crystal	space group	system	theory	result
BaPbO2	Pma2	-	rev-vdW-DF2	cell length a 5.242 Å; lattice constant b 5.592 Å; c 5.454 Å; mass density 7.822 g/cm^3; nearest-neighbor distance averaged over all atoms 2.348 Å; minimum distance from O to its nearest neighbors 2.245 Å
ZrSi2O6	C2	uniaxial strain ε = -2% along [100]	PET-OMAD-S (machine-learned potential)	V/N 15.5 A^3/atom